DFT results

When O on Ge's site in zinc-blende GeSi (space group F-43m) (ordered model, neutral, O relaxed off the site, like an interstitial beside a vacancy, 1e20 defects/cm³) is calculated with HSE06 (partly with r2SCAN force constants) + T-matrix and Boltzmann transport (remark: the same calculation in r2SCAN missed its lab check; from a small supercell, whose images affect the defect strongly; the real, disordered material conducts heat much less well), the drop in κ_lat at T = 300 K is 74 % and the additional thermal resistivity at 300 K is 22 m K/kW. We ran r2SCAN + T-matrix and Boltzmann transport on a substitutional antimony impurity at the indium site (Sb_In) in rhombohedral indium gallium zinc oxide (ZnInGaO₄) (space group R3m) (ordered approximant, 1e20 defects/cc, each with charge +2, excl. free-carrier scattering, directional avg.) (remark: this method missed its lab check on dopants that give free carriers; the defect's scattering is probably a little low; the real, disordered material conducts heat much less well; probably a little high, from the phonon mesh) and found that its drop in κ_lat at T = 300 K is 9.0 % and its additional thermal resistivity at 300 K is 4.0 m K/kW. When a substitutional boron impurity at the carbon site (B_C) in 3C-silicon carbide (space group F4̄3m) (N_defect = 1e20 cm^-3, charge state -1, free-carrier scattering omitted) is calculated with HSE06 (partly with r2SCAN force constants) + T-matrix and Boltzmann transport (remark: the same calculation in r2SCAN missed its lab check on dopants that give free carriers; the defect's scattering is probably a little low; the change in the bonds probably reaches beyond the atoms calculated), the drop in κ_lat at T = 300 K is 11 % and the additional thermal resistivity at 300 K is 0.23 m K/kW. We ran PBEsol (partly with r2SCAN force constants) + T-matrix and Boltzmann transport on a substitutional gallium atom (Ga_C) in cubic carbon (C) (space group Fd3̄m) (N_defect = 1e20 cm^-3, charge state -1, free-carrier scattering omitted) (remark: the same calculation in r2SCAN missed its lab check on dopants that give free carriers) and found that its drop in κ_lat at T = 300 K is 75 % and its additional thermal resistivity at 300 K is 1.3 m K/kW. When Br on As's site in zinc-blende GaAs (space group F-43m) (charge +2, no free-carrier scattering, 1e20 defects/cm³) is calculated with PBEsol (partly with r2SCAN force constants) + T-matrix and Boltzmann transport (remark: the same calculation in r2SCAN missed its lab check on dopants that give free carriers; the defect's scattering is probably a little low), the drop in κ_lat at T = 300 K is 39 % and the additional thermal resistivity at 300 K is 18 m K/kW. When a substitutional indium impurity at the gallium site (In_Ga) in gallium antimonide (GaSb) (neutral, defect concentration 1 × 10²⁰ cm⁻³) is calculated with HSE06 (partly with r2SCAN force constants) + T-matrix and Boltzmann transport (remark: the same calculation in r2SCAN missed its lab check), the drop in κ_lat at T = 300 K is 27 % and the additional thermal resistivity at 300 K is 9.2 m K/kW. We ran HSE06 (partly with r2SCAN force constants) + T-matrix and Boltzmann transport on the iron interstitial (Feᵢ) in silicon (Si) (neutral defect with 2 unpaired electrons, concentration 1 × 10²⁰ cm⁻³) (remark: the same calculation in r2SCAN missed its lab check; leaves out scattering by the defect's spin or reorientation; from a small supercell, whose images affect the defect strongly) and found that its drop in κ_lat at T = 300 K is 44 % and its additional thermal resistivity at 300 K is 4.6 m K/kW. When F on N's site in BN (space group F-43m) (charge +2, no free-carrier scattering, 1e20 defects/cm³) is calculated with r2SCAN + T-matrix and Boltzmann transport (remark: this method missed its lab check on dopants that give free carriers; the defect's scattering is probably a little low), the drop in κ_lat at T = 300 K is 48 % and the additional thermal resistivity at 300 K is 1.1 m K/kW. We ran r2SCAN + T-matrix and Boltzmann transport on a substitutional calcium impurity at the aluminum site (Ca_Al) in sapphire (alumina) (defect charge -1, conc. 1E20 cm-3, w/o free-carrier scattering, directional avg.) (remark: this method missed its lab check on dopants that give free carriers; the defect's scattering is probably a little low) and found that its drop in κ_lat at T = 300 K is 20 % and its additional thermal resistivity at 300 K is 6.4 m K/kW. We ran r2SCAN + T-matrix and Boltzmann transport on a substitutional fluorine impurity at the nitrogen site (F_N) in gallium nitride (GaN) (defect charge +2, conc. 1E20 cm-3, w/o free-carrier scattering, directional avg.) (remark: this method missed its lab check on dopants that give free carriers; the defect's scattering is probably a little low) and found that its drop in κ_lat at T = 300 K is 51 % and its additional thermal resistivity at 300 K is 4.3 m K/kW. We ran HSE06 (partly with r2SCAN force constants) + T-matrix and Boltzmann transport on N on O's site in alpha-Ga2O3 (space group R-3c) (charge -1, no free-carrier scattering, 1e20 defects/cm³, averaged over directions) (remark: the same calculation in r2SCAN missed its lab check on dopants that give free carriers; the defect's scattering is probably a little low) and found that its drop in κ_lat at T = 300 K is 2.3 % and its additional thermal resistivity at 300 K is 1.6 m K/kW. We ran HSE06 (partly with r2SCAN force constants) + T-matrix and Boltzmann transport on a substitutional aluminum impurity at the germanium site (Al_Ge) in rutile germanium dioxide (space group P4₂/mnm) (defect charge -1, conc. 1E20 cm-3, w/o free-carrier scattering, directional avg.) (remark: the same calculation in r2SCAN missed its lab check on dopants that give free carriers; the defect's scattering is probably a little low) and found that its drop in κ_lat at T = 300 K is 6.8 % and its additional thermal resistivity at 300 K is 1.4 m K/kW. We ran HSE06 (partly with r2SCAN force constants) + T-matrix and Boltzmann transport on F on As's site in zinc-blende AlAs (space group F-43m) (neutral, F relaxed off the site, like an interstitial beside a vacancy, 1e20 defects/cm³) (remark: the same calculation in r2SCAN missed its lab check) and found that its drop in κ_lat at T = 300 K is 70 % and its additional thermal resistivity at 300 K is 23 m K/kW. When a substitutional sulfur atom (S_Ge) in germanium (Ge) (neutral, defect concentration 1 × 10²⁰ cm⁻³) is calculated with PBEsol (partly with r2SCAN force constants) + T-matrix and Boltzmann transport (remark: the same calculation in r2SCAN missed its lab check; rough, as its electronic state depends on the k-points; the host's gap nearly or wholly closes in this functional; the force constants are rough), the drop in κ_lat at T = 300 K is 39 % and the additional thermal resistivity at 300 K is 13 m K/kW. When La on In's site in bixbyite In2O3 (space group Ia-3) (C2-symmetric In site, neutral, 1e20 defects/cm³) is calculated with r2SCAN + T-matrix and Boltzmann transport (remark: this method missed its lab check), the drop in κ_lat at T = 300 K is 12 % and the additional thermal resistivity at 300 K is 11 m K/kW. When a substitutional calcium impurity at the indium site (Ca_In) in indium arsenide (InAs) (N_defect = 1e20 cm^-3, charge state -1, free-carrier scattering omitted) is calculated with HSE06 (partly with r2SCAN force constants) + T-matrix and Boltzmann transport (remark: the same calculation in r2SCAN missed its lab check on dopants that give free carriers; the defect's scattering is probably a little low), the drop in κ_lat at T = 300 K is 53 % and the additional thermal resistivity at 300 K is 41 m K/kW.